formula & symmetry & system & method & remark & a$_{iso}$(²⁷Al) [MHz] & ²⁷Al dipolar hyperfine coupling b (A$_∥$ = a$_{iso}$ + 2b) [MHz] \\
\hline
wurtzite AlN & P63mc & Ca on Al's site next to Ca on Al's site, charge -1, spin 1/2, about Cs symmetry, nucleus: Al with 4 N at 1.84 to 1.89 Å, 1.84 Å from the atom with the most spin, mean of 2 alike & DD-PBE0 on HSE06 geometries & the isotropic part lacks core polarization & -28.8 & 0.97 \\